DFT results

compound, symmetry, system, theory, remark, formation energy E_f of the most favorable swap defect between two different elements [eV]
Cu2HgO4, #57, -, r2SCAN meta-GGA, -, 1.53
BaSi, P212121, elements: metals, r2SCAN meta-GGA, -, 2.78
In5Te6, #12, -, r²SCAN+rVV10, -, 1.89
La3Ag3Sb4, #220, elements: metals, r²SCAN+rVV10, another defect is cheaper, 4.20
MoIr2, #63, elements: metals, r2SCAN meta-GGA, -, 0.33
TbAlSi2, P-3m1, -, r2SCAN meta-GGA, -, 1.03
Ir3Sn7, Im-3m, elements: metals, r2SCAN meta-GGA, -, 3.64
RbCuHfSeS2, #63, elements: metals, r2SCAN meta-GGA, -, 2.28